Computed values

Ti2Ca2As2OCl2 (I4/mmm, No. 139), +1.5% biaxial strain in the (001) plane by r²SCAN -> calculated band gap 0.00 eV
ZnCoSc (Imma, No. 74) by PBEsol+DMFT -> largest lasting moment of a d shell in the paramagnet 0.190 μB, largest instantaneous moment of a d shell 1.419 μB, mass enhancement of the quasiparticles 1.262
Pt3Na2O4 (Immm, No. 71) by r²SCAN -> density 10.14 g/cm³, mean distance to the nearest neighbour 2.129 Å, lattice constant a 3.129 Å, lattice constant b 5.430 Å, lattice constant c 13.40 Å, mean distance from the Pt site to its 4 nearest neighbours 2.055 Å
AlCu3Ni (I4mm, No. 107) by vdW-DF-cx -> density of states within about 0.2 eV of the Fermi level 0.436 states/eV per atom
VO2 (vanadium(IV) oxide) (Pbcn, No. 60) by HSE06 -> largest spin moment on one atom 1.052 μB
ordered Sn0.6Si0.4 (R-3m, No. 166), at 1.5 GPa by optPBE-vdW -> density of states within about 0.2 eV of the Fermi level 0.056 states/eV per atom
Zn2CaCs2S4 (C2/m, No. 12) by optPBE-vdW -> volume 27.2 Å³/atom
WNbS2Se2 (Pm, No. 6) by rev-vdW-DF2 -> calculated band gap 0.00 eV
Be2Cd3S5 (Imm2, No. 44), on the lattice of Cd3Be2Se5 by r²SCAN -> mean distance to the nearest neighbour 2.358 Å, mean distance from the S site to its first shell of neighbours 2.278 Å
CdPbSe2 (P3m1, No. 156) by PET-MAD-S 1.6 (machine-learned potential) -> volume 33.7 Å³/atom
C3H5N9 (P-1, No. 2), +1.5% biaxial strain in the (001) plane by r2SCAN+D3(BJ)-ATM -> hole mass (harmonic mean over directions) 5.540 m_e, energy relative to the unstrained cell 0.537 meV/atom, mean in-plane stress, positive in tension 0.557 GPa
PbLaCsF6 (P31c, No. 159), P3 order with 100% unlike pairs by r²SCAN (remark: doubtful) -> hole mass (harmonic mean over directions) 7.884 m_e
NbCu3 (Pm-3m), on the lattice of NbRu3 by MGGAC (remark: doubtful) -> net moment 0.00 μB/atom
AlSeCl (Pmmn, No. 59), at 1 GPa by HSE06+D3 -> longest distance from Cl to its first shell of neighbours 2.349 Å, change in volume -4.240 %
AlRuCrHf (F-43m, No. 216) by r2SCAN-L -> volume 15.5 Å³/atom
Mn2Pd4SiGe (Amm2), spins alternating (010) planes by r²SCAN -> density of states within about 0.4 eV of the Fermi level 0.335 states/eV per atom, largest spin moment on one atom 4.091 μB